First-principles data

PBE+rVV10L predicts that the (001) facet of CrB-type calcium monosilicide (3.9 Å film) has a density of states within about 0.2 eV of the Fermi energy of 1.215 states/eV per atom.

PBE+D3(BJ) predicts that half-Heusler BiCuMg has a density of states within about 0.2 eV of the Fermi energy of 0.200 states/eV per atom and an average band velocity magnitude at E$_F$ of 8.296 10⁵ m/s.